Computed values

When a slab cut parallel to the (110) plane of MgIrZn (≈9 Å thick, Mg → Al substitution at the outermost Mg sites) is calculated with WC, the work function is 4.9 eV.
We ran hybrid DFT (HSE06) on the SrPd₂GaSi (100) surface (P4/nmm) (thickness t = 8.6 Å) and found that its work function is 3.5 eV.
When a (110) film of V2Ga (about 11 Å thick) is calculated with DFT (PBEsol), the work function is 4.7 eV.
We ran DFT-LDA on the MnFe₄Ni (010) surface (Amm2) (thickness t = 5.7 Å) and found that its work function is 3.9 eV.
When the (101) surface of BaMgAu (P4/nmm) (15.9 Å film) is calculated with WC, the work function is 3.3 eV.
When the CaRhSb₂ (100) surface (P4/nmm) (thickness t = 4.3 Å) is calculated with DFT (r2SCAN), the work function is 4.5 eV.
We ran DFT (PBEsol) on a slab cut parallel to the (101) plane of Mg₂PdSn₂ (approximately 9 Å thick, indexed in the unit cell of the ordered structure) and found that its work function is 3.8 eV.
When As_Te (next to 3 Sb) in a sheet of ScSbSe₂Te (1/6 substitution) is calculated with vdW-DF3-opt2 (remark: doubtful), the work function is 5.3 eV.